the gas-phase reaction RhCl(cod) + H2 → RhH(cod) + HCl (cod: 1,5-cyclooctadiene) was studied in CCSD(T)//PBE0-D3(BJ) (remark: not checked against measurements), where its reaction enthalpy change, ΔH_rxn (298 K) equals 128.3 kJ/mol.

Within ωB97M-V//ωB97X-D3(BJ), the gas-phase reaction Si(CH3)3(N(CH3)2) + C6H5OH → Si(CH3)3(OC6H5) + HN(CH3)2 (second reactant: a molecular model of a phenolic hydroxyl; surface modeled: an oxidised carbon mask, or a resist) (remark: not checked against measurements) is found to have an enthalpy change from reactants to products at 298 K of -49.9 kJ/mol, a Gibbs free energy of reaction at 100 °C and 1 bar of -45.4 kJ/mol, a Gibbs free energy of reaction at 200 °C and 1 bar of -43.6 kJ/mol, a Gibbs free energy of reaction at 300 °C and 1 bar of -41.6 kJ/mol and a Gibbs free energy of reaction at 400 °C and 1 bar of -39.5 kJ/mol.

Within rev-vdW-DF2//PBE0-D3(BJ), the gas-phase reaction ZnI2 → Zn + I2 (remark: not checked against measurements) is found to have a molar enthalpy of reaction at 298 K of 227.5 kJ/mol.

the homogeneous gas reaction Si₂H₆ + H → SiH₃SiH₂ + H₂ (abstraction by H) was studied in PBE0-D3(BJ)//ωB97X-D3(BJ), where its enthalpy change from reactants to products at 298 K equals -60.7 kJ/mol.